YCo2B2 (I4/mmm) / DFT (PBE) / density 6.40 g/cm³ / energy above competing phases -61 meV/atom / cohesive energy 5.92 eV/atom / states at Fermi level 0.32 per eV per atom
(101) ordered Zr$_{0.5}$Ti$_{0.5}$O$_{2}$ surface (#119) / r2SCAN meta-GGA / surface energy 0.81 J/m2